In the lab, Al2(P2O6)(O2) (berlinite, P3121) shows a bulk modulus of 36 GPa (single crystal, isothermal, pressure derivative assumed 4, static compression). Calculations on Al2(P2O6)(O2) (No. 2) with DFT (r2SCAN) yield a bulk modulus of 25 GPa.
Calculations on ScFe2Ge (P63/mmc) with DFT (r2SCAN) yield a bulk modulus of 87 GPa.
Calculations on NaHgAs (No. 62) with DFT (r2SCAN) yield a bulk modulus of 43 GPa.
Calculations on Fe7Al8 (P4/mmm) with DFT (r2SCAN) yield a bulk modulus of 105 GPa.